Simulation summary

* KO5Sb3 in P2_1/c: r2SCAN electron density of states mass 2.9 m_e, effective density of conduction states at 300 K 1.2e+20 per cm³, distance to the next conduction band 0.00 eV, hole mass 2.2 m_e, hole density of states mass 2.3 m_e, effective density of valence states at 300 K 8.9e+19 per cm³
* CsNa2PuI6 in R3: r2SCAN+rVV10 electron density of states mass 12 m_e, effective density of conduction states at 300 K 1e+21 per cm³, distance to the next conduction band of its spin 0.02 eV, distance to the conduction bottom of the other spin 1.72 eV, hole density of states mass 18 m_e, effective density of valence states at 300 K 2e+21 per cm³
* C20H20N4 in P-1: r2SCAN+rVV10 electron density of states mass 5.2 m_e, effective density of conduction states at 300 K 3e+20 per cm³, distance to the next conduction band 0.07 eV, hole mass 17 m_e, hole density of states mass 12 m_e, effective density of valence states at 300 K 1.1e+21 per cm³
* HInO2 in Pnnm: r2SCAN electron density of states mass 0.26 m_e, effective density of conduction states at 300 K 3.4e+18 per cm³, distance to the next conduction band 4.75 eV, hole mass 2.8 m_e, hole density of states mass 7.8 m_e, effective density of valence states at 300 K 5.5e+20 per cm³